non-crystalline Ta$_{0.75}$Ti$_{0.25}$O$_{2.38}$
functional: r²SCAN+rVV10
remark: a learned potential made the glass; this method failed its lab check; its conductivities tend to be low
AF thermal conductivity at 300 K: 0.762 W/(m·K)
D$_{th}$ at 300 K: 0.331 mm²/s

amorphous Si82Al10P8 oxide
functional: r²SCAN+rVV10
remark: a learned potential made the glass; this method failed its lab check; its conductivities tend to be low
AF thermal conductivity at 300 K: 0.942 W/(m·K)
D$_{th}$ at 300 K: 0.556 mm²/s

non-crystalline B$_{0.51}$Al$_{0.29}$Si$_{0.2}$O$_{1.6}$
functional: r²SCAN+rVV10
remark: a learned potential made the glass; this method failed its lab check; its conductivities tend to be low
AF thermal conductivity at 300 K: 0.775 W/(m·K)
D$_{th}$ at 300 K: 0.423 mm²/s

non-crystalline Hf$_{0.82}$Zr$_{0.1}$La$_{0.08}$O$_{1.96}$
functional: r²SCAN+rVV10
remark: a learned potential made the glass; this method failed its lab check; its conductivities tend to be low
AF thermal conductivity at 300 K: 0.856 W/(m·K)
D$_{th}$ at 300 K: 0.337 mm²/s

non-crystalline Ta$_{0.52}$Ba$_{0.19}$Ga$_{0.17}$Ge$_{0.12}$O$_{1.98}$
functional: r²SCAN+rVV10
remark: a learned potential made the glass; this method failed its lab check; its conductivities tend to be low
AF thermal conductivity at 300 K: 0.566 W/(m·K)
D$_{th}$ at 300 K: 0.268 mm²/s

non-crystalline Zr$_{0.89}$Ti$_{0.11}$O$_2$
functional: r²SCAN+rVV10
remark: a learned potential made the glass; this method failed its lab check; its conductivities tend to be low
AF thermal conductivity at 300 K: 1.07 W/(m·K)
D$_{th}$ at 300 K: 0.418 mm²/s

non-crystalline Ge$_{0.14}$Si$_{0.36}$S$_{0.5}$
functional: r²SCAN+rVV10
remark: a learned potential made the glass; this method failed its lab check; its conductivities tend to be low
AF thermal conductivity at 300 K: 0.272 W/(m·K)
D$_{th}$ at 300 K: 0.197 mm²/s

amorphous Ta61Bi29Al10 oxide
functional: r²SCAN+rVV10
remark: a learned potential made the glass; this method failed its lab check; its conductivities tend to be low
AF thermal conductivity at 300 K: 0.614 W/(m·K)
D$_{th}$ at 300 K: 0.278 mm²/s

non-crystalline Si$_{0.67}$Zr$_{0.18}$Al$_{0.15}$O$_{1.93}$
functional: r²SCAN+rVV10
remark: a learned potential made the glass; this method failed its lab check; its conductivities tend to be low
AF thermal conductivity at 300 K: 0.801 W/(m·K)
D$_{th}$ at 300 K: 0.441 mm²/s

an amorphous solid of 70.0% TeO2, 20.0% WO3, 10.0% La2O3 by moles
functional: r²SCAN+rVV10
remark: a learned potential made the glass; this method failed its lab check; its conductivities tend to be low
AF thermal conductivity at 300 K: 0.492 W/(m·K)
D$_{th}$ at 300 K: 0.240 mm²/s

non-crystalline Zn$_{0.74}$Si$_{0.14}$W$_{0.12}$O$_{1.38}$
functional: r²SCAN+rVV10
remark: a learned potential made the glass; this method failed its lab check; its conductivities tend to be low
AF thermal conductivity at 300 K: 0.660 W/(m·K)
D$_{th}$ at 300 K: 0.259 mm²/s

non-crystalline B–C (50 at.% B and 50 at.% C, mass density 2.099 g cm⁻³)
functional: r²SCAN+rVV10
remark: a learned potential made the glass; this method failed its lab check; its conductivities tend to be low
AF thermal conductivity at 300 K: 1.63 W/(m·K)
D$_{th}$ at 300 K: 0.794 mm²/s

non-crystalline Ge$_{0.29}$Sn$_{0.27}$In$_{0.23}$Zn$_{0.21}$O$_{1.68}$
functional: r²SCAN+rVV10
remark: a learned potential made the glass; this method failed its lab check; its conductivities tend to be low
AF thermal conductivity at 300 K: 0.709 W/(m·K)
D$_{th}$ at 300 K: 0.289 mm²/s

amorphous GeSb2Te4
functional: r²SCAN+rVV10
remark: a learned potential made the glass; this method failed its lab check; its conductivities tend to be low
AF thermal conductivity at 300 K: 0.166 W/(m·K)
D$_{th}$ at 300 K: 0.139 mm²/s

non-crystalline Ti$_{0.62}$Zr$_{0.38}$O$_2$
functional: r²SCAN+rVV10
remark: a learned potential made the glass; this method failed its lab check; its conductivities tend to be low
AF thermal conductivity at 300 K: 1.13 W/(m·K)
D$_{th}$ at 300 K: 0.432 mm²/s

amorphous Si75P25 oxide
functional: r²SCAN+rVV10
remark: a learned potential made the glass; this method failed its lab check; its conductivities tend to be low
AF thermal conductivity at 300 K: 0.803 W/(m·K)
D$_{th}$ at 300 K: 0.486 mm²/s

amorphous Al50Y50 oxide
functional: r²SCAN+rVV10
remark: a learned potential made the glass; this method failed its lab check; its conductivities tend to be low
AF thermal conductivity at 300 K: 0.942 W/(m·K)
D$_{th}$ at 300 K: 0.402 mm²/s

non-crystalline Si$_{0.56}$Al$_{0.3}$B$_{0.14}$O$_{1.78}$
functional: r²SCAN+rVV10
remark: a learned potential made the glass; this method failed its lab check; its conductivities tend to be low
AF thermal conductivity at 300 K: 0.916 W/(m·K)
D$_{th}$ at 300 K: 0.503 mm²/s

non-crystalline Ga$_{0.15}$Sb$_{0.13}$Te$_{0.72}$
functional: r²SCAN+rVV10
remark: a learned potential made the glass; this method failed its lab check; its conductivities tend to be low
AF thermal conductivity at 300 K: 0.141 W/(m·K)
D$_{th}$ at 300 K: 0.121 mm²/s

non-crystalline Zr$_{0.53}$Si$_{0.47}$O$_2$
functional: r²SCAN+rVV10
remark: a learned potential made the glass; this method failed its lab check; its conductivities tend to be low
AF thermal conductivity at 300 K: 0.764 W/(m·K)
D$_{th}$ at 300 K: 0.370 mm²/s

non-crystalline Si$_{0.55}$Li$_{0.33}$Y$_{0.12}$O$_{1.45}$
functional: r²SCAN+rVV10
remark: a learned potential made the glass; this method failed its lab check; its conductivities tend to be low
AF thermal conductivity at 300 K: 0.861 W/(m·K)
D$_{th}$ at 300 K: 0.408 mm²/s

amorphous Ge40Ga25Se35
functional: r²SCAN+rVV10
remark: a learned potential made the glass; this method failed its lab check; its conductivities tend to be low
AF thermal conductivity at 300 K: 0.294 W/(m·K)
D$_{th}$ at 300 K: 0.184 mm²/s

non-crystalline silicon aluminum oxynitride (Al/(Si+Al) = 0.06, N/(N+O) = 0.13)
functional: r²SCAN+rVV10
remark: a learned potential made the glass; this method failed its lab check; its conductivities tend to be low
AF thermal conductivity at 300 K: 0.984 W/(m·K)
D$_{th}$ at 300 K: 0.561 mm²/s

non-crystalline Si$_{0.53}$N$_{0.26}$O$_{0.08}$H$_{0.13}$ (mass density 2.185 g cm⁻³)
functional: r²SCAN+rVV10
remark: a learned potential made the glass; this method failed its lab check; its conductivities tend to be low
AF thermal conductivity at 300 K: 0.638 W/(m·K)
D$_{th}$ at 300 K: 0.380 mm²/s

non-crystalline Zr–Si–O (16.7 at.% Zr, 16.7 at.% Si and 66.7 at.% O)
functional: r²SCAN+rVV10
remark: a learned potential made the glass; this method failed its lab check; its conductivities tend to be low
AF thermal conductivity at 300 K: 0.770 W/(m·K)
D$_{th}$ at 300 K: 0.369 mm²/s

amorphous Ge35Sb8Se57
functional: r²SCAN+rVV10
remark: a learned potential made the glass; this method failed its lab check; its conductivities tend to be low
AF thermal conductivity at 300 K: 0.169 W/(m·K)
D$_{th}$ at 300 K: 0.123 mm²/s

non-crystalline aluminum silicon lanthanum oxynitride (Si/(Al+Si+La) = 0.21, La/(Al+Si+La) = 0.18, N/(N+O) = 0.4)
functional: r²SCAN+rVV10
remark: a learned potential made the glass; this method failed its lab check; its conductivities tend to be low
AF thermal conductivity at 300 K: 0.993 W/(m·K)
D$_{th}$ at 300 K: 0.454 mm²/s

non-crystalline Si–C (55 at.% Si and 45 at.% C, mass density 2.680 g cm⁻³)
functional: r²SCAN+rVV10
remark: a learned potential made the glass; this method failed its lab check; its conductivities tend to be low
AF thermal conductivity at 300 K: 1.21 W/(m·K)
D$_{th}$ at 300 K: 0.596 mm²/s

non-crystalline Si$_{0.58}$La$_{0.3}$Ca$_{0.12}$O$_{1.73}$
functional: r²SCAN+rVV10
remark: a learned potential made the glass; this method failed its lab check; its conductivities tend to be low
AF thermal conductivity at 300 K: 0.648 W/(m·K)
D$_{th}$ at 300 K: 0.324 mm²/s

amorphous Hf10Te90 oxide
functional: r²SCAN+rVV10
remark: a learned potential made the glass; this method failed its lab check; its conductivities tend to be low
AF thermal conductivity at 300 K: 0.489 W/(m·K)
D$_{th}$ at 300 K: 0.235 mm²/s

amorphous Si52N38O10 at 2.454 g/cm³
functional: r²SCAN+rVV10
remark: a learned potential made the glass; this method failed its lab check; its conductivities tend to be low
AF thermal conductivity at 300 K: 0.891 W/(m·K)
D$_{th}$ at 300 K: 0.505 mm²/s

non-crystalline In$_{0.62}$Sn$_{0.24}$W$_{0.14}$O$_{1.83}$
functional: r²SCAN+rVV10
remark: a learned potential made the glass; this method failed its lab check; its conductivities tend to be low
AF thermal conductivity at 300 K: 0.731 W/(m·K)
D$_{th}$ at 300 K: 0.301 mm²/s